Calculated properties

HfTiSe4 in No. 10 by r²SCAN+D3(BJ)+SOC → average DOS within approximately ±0.2 eV of the Fermi level 0.118 states/eV per atom
HfCu2 in No. 191 by DFT-PBEsol → average DOS within approximately ±0.2 eV of the Fermi level 0.480 states/eV per atom, Fermi velocity averaged over the Fermi surface 4.526 10⁵ m/s
Hf3TiCN3 in No. 123 by DFT-r2SCAN → average DOS within approximately ±0.2 eV of the Fermi level 0.305 states/eV per atom
SrMg2InZn in I4mm by SCAN → average DOS within approximately ±0.2 eV of the Fermi level 0.588 states/eV per atom
Hf3Zr in No. 25 by HISS+SOC → average DOS within approximately ±0.2 eV of the Fermi level 0.445 states/eV per atom, Fermi velocity averaged over the Fermi surface 5.822 10⁵ m/s
YAu2Al2 in I4/mmm by MS-B86bl → average DOS within approximately ±0.2 eV of the Fermi level 0.472 states/eV per atom
CaNi3ZnAl in P2/m, -0.5% uniaxial strain along [100] by DFT-PBEsol → average DOS within approximately ±0.2 eV of the Fermi level 0.563 states/eV per atom, strain energy per atom 0.164 meV atom⁻¹, stress along the uniaxial loading direction (positive for tension) -0.711 GPa
gamma titanium monoaluminide, -1% uniaxial strain along [001] by DFT-PBEsol → average DOS within approximately ±0.2 eV of the Fermi level 0.906 states/eV per atom, Fermi velocity averaged over the Fermi surface 3.656 10⁵ m/s, strain energy per atom 0.507 meV atom⁻¹, stress along the uniaxial loading direction (positive for tension) -1.108 GPa
Nb2RuMo4 in R3m by MS-PBEl → average DOS within approximately ±0.2 eV of the Fermi level 0.703 states/eV per atom
RuAl3 in No. 59, on the lattice of AgAl3 by DFT-r2SCAN → average DOS within approximately ±0.2 eV of the Fermi level 0.598 states/eV per atom
HfV2S4Se2 in No. 164, on the lattice of HfZr2S4Se2 by rVV10 → average DOS within approximately ±0.2 eV of the Fermi level 0.745 states/eV per atom, degree of spin polarisation around EF 83.95 %, max. atomic spin moment ms 1.349 μ_B
Hf5Cu in No. 123 by optB88-vdW → average DOS within approximately ±0.2 eV of the Fermi level 1.136 states/eV per atom
Al2In2PAs3 in C2/m, +3.6% biaxial strain in the (001) plane by DFT-HSE06 → average DOS within approximately ±0.2 eV of the Fermi level 0.300 states/eV per atom, strain energy per atom 23.19 meV atom⁻¹, average in-plane stress (tensile positive) 4.861 GPa
BaAuGe2 in R-3m by MS2 → average DOS within approximately ±0.2 eV of the Fermi level 0.334 states/eV per atom, Fermi velocity averaged over the Fermi surface 6.697 10⁵ m/s
BaAgIn6 in No. 123 by HISS+SOC (remark: doubtful: the k-mesh, or the interpolation on it, may be too coarse) → average DOS within approximately ±0.2 eV of the Fermi level 0.292 states/eV per atom
Mg2Zn3Se5 in No. 139 by DFT (LDA) → average DOS within approximately ±0.2 eV of the Fermi level 0.233 states/eV per atom
Sc2HfTe4 in No. 65 by r²SCAN+SOC → average DOS within approximately ±0.2 eV of the Fermi level 0.599 states/eV per atom
Sr2Au3Pb in No. 166, on the lattice of Sr2Au3Ge by r²SCAN+rVV10 (remark: doubtful) → average DOS within approximately ±0.2 eV of the Fermi level 0.370 states/eV per atom
In4NP2Sb in No. 115 by DFT-HSE06 → average DOS within approximately ±0.2 eV of the Fermi level 0.079 states/eV per atom, Hill shear modulus 32.15 GPa, isotropic Young's modulus in the Voigt–Reuss–Hill (VRH) scheme 83.89 GPa, C11 125.9 GPa, C12 39.62 GPa, C13 56.60 GPa
B2 RuAl in Pm-3m by DFT-r2SCAN → average DOS within approximately ±0.2 eV of the Fermi level 0.761 states/eV per atom, Fermi velocity averaged over the Fermi surface 5.813 10⁵ m/s, intraband plasma frequency ωp (isotropic average) 8.042 eV, (ρλ)_avg over directions 5.532 10⁻¹⁶ Ω m²
Ta3NbW2C3 in No. 156 by DFT-PBEsol → average DOS within approximately ±0.2 eV of the Fermi level 0.354 states/eV per atom, Hill shear modulus 155.5 GPa, isotropic Young's modulus in the Voigt–Reuss–Hill (VRH) scheme 394.6 GPa, C11 505.7 GPa, C12 162.8 GPa, C13 174.4 GPa
L12 VPd3, +2.25% uniaxial strain along [111], other dimensions held by DFT-r2SCAN (remark: not the ground state) → average DOS within approximately ±0.2 eV of the Fermi level 0.882 states/eV per atom, Fermi velocity averaged over the Fermi surface 2.961 10⁵ m/s, degree of spin polarisation around EF 55.35 %, max. atomic spin moment ms 1.805 μ_B, stress along the uniaxial loading direction (positive for tension) 6.573 GPa
Al2Sn2Se3S in No. 42 by LAK → average DOS within approximately ±0.2 eV of the Fermi level 0.252 states/eV per atom
Nb4Mn in No. 87, +2% biaxial strain in the (001) plane by DFT-PBEsol → average DOS within approximately ±0.2 eV of the Fermi level 0.907 states/eV per atom, strain energy per atom 11.41 meV atom⁻¹, average in-plane stress (tensile positive) 5.431 GPa